Calculated properties

According to PBEsol+D3(BJ), AuRbS(100) surface (space group Cmcm) (film thickness 9.9 Å) has a CBM depth below vacuum of 2.3 eV. At the HSE06@PBE level, ZnMgO2(11-20) surface (space group P-6m2) (film thickness 7.0 Å) shows a CBM depth below vacuum of 3.2 eV.